Crystal & Case & Functional & Remark & Result \\
\hline
pristine (110) facet of Ta & ordered monolayer of the phosphonic acid C6H6F9O3P (R-PO(OH)2 → RPO3H* + ½ H2, R = 1H,1H,2H,2H-perfluorohexyl), packing density 3.72 molecules/nm², 2 per supercell & rev-vdW-DF2 & not checked against measurements & average reaction energy per adsorbate (uncoated surface and gas as reference, negative = favourable) -3.40 eV; monolayer formation energy per unit area from the uncoated surface and the gas (negative if favourable) -12.7 eV/nm²; φ (uncoated substrate) 4.99 eV \\
bare rutile GeO2(110) & ordered monolayer of the phosphonic acid C8H19O3P (R-PO(OH)2 → RPO3H* + H*, R = octyl, H* on a surface anion), 3.74 molecules per nm², 2 per cell & rev-vdW-DF2 & not checked against measurements; sensitive to the slab's thickness; a proton has passed between the heads, so the equation gives their average form & average reaction energy per adsorbate (uncoated surface and gas as reference, negative = favourable) -3.08 eV; monolayer formation energy per unit area from the uncoated surface and the gas (negative if favourable) -11.5 eV/nm² \\